{"formula": "α-cristobalite SiO2(101) with 4.9 single silanols per nm²", "case": "band of the O-H stretch of hydrogen-bonded OH bonded to Si (the higher in wavenumber of 2 such; one mode per cell) at the reacting site after the step O-HfCl3* + HCOOH → O-HfCl2(O2CH)* + HCl (earlier: HfCl4 binds at O-H and loses Cl as HCl), 1.6 nm² cell", "xc": "DFT (PBEsol)", "remark": "not checked against measurements; another conformer than in r2SCAN+rVV10; the product may have lower forms", "infrared intensity (per cell, field normal to the surface) [km/mol]": 240}
{"formula": "bare Ru(0001)", "case": "band of the symmetric W-F stretch of F bonded to W (one mode per cell) at the reacting site after the step WF5* → WF4* + F* (earlier: WF6 dissociates at its bond to F), 1.0 nm² cell", "xc": "DFT (PBEsol)", "remark": "not checked against measurements; the product may have lower forms", "infrared intensity (per cell, field normal to the surface) [km/mol]": 57}
{"formula": "β-Si3N4(0001) with NH2 and NH coverages of 6.0 and 6.0 nm⁻²", "case": "band of the Mo-N stretch of N bonded to Mo and Si (mixed with the Si-N stretch of N bonded to Mo and Si; twist of NH2 bonded to two Si; one mode per cell) at the reacting site after the step N-MoF5* + NH3 → N-MoF4(NH2)* + HF (earlier: MoF6 binds at N-H and loses F as HF; one surface proton had also moved), 1.5 nm² surface cell", "xc": "DFT (PBEsol)", "remark": "not checked against measurements; the product may have lower forms", "infrared intensity (per cell, field normal to the surface) [km/mol]": 170}
{"formula": "a-InGaZnO4 (6.9 OH/nm²)", "case": "band of the O-H stretch of hydrogen-bonded OH bonded to Sn (one mode per cell) at the reacting site after the step O-SnMe3* + H2O → O-SnMe2(OH)* + CH4 (earlier: SnMe4 binds at O-H and loses Me as CH4), 1.2 nm² surface cell", "xc": "DFT (PBEsol)", "remark": "not checked against measurements; one small patch, and a learned potential made the glass; another conformer than in r2SCAN+rVV10; the product may have lower forms; rough, from few k-points", "infrared intensity (per cell, summed over both in-plane directions) [km/mol]": 1900}
{"formula": "Si(100)-(2×1):H with one H bonded to each Si of every dimer", "case": "band of the symmetric C-H stretch of CH3 bonded to C (one mode per cell) at the reacting site after the step Si-H* + Ru(EtCp)(dmpd) → Si-Ru(EtCp)* + Hdmpd (dmpd = 2,4-dimethylpentadienyl), 1.2 nm² surface cell", "xc": "r2SCAN+rVV10", "remark": "not checked against measurements; the product may have lower forms", "infrared intensity (per cell, field normal to the surface) [km/mol]": 1.6}
{"formula": "clean Mo(110) surface", "case": "band of the antisymmetric deformation of CH3 bonded to three Mo (2 modes per cell) at the reacting site after the step AlMe3 → AlMe2* + Me*, 1.1 nm² surface cell", "xc": "r2SCAN+rVV10", "remark": "not checked against measurements; the product may have lower forms", "infrared intensity (per cell, field normal to the surface) [km/mol]": 1.5}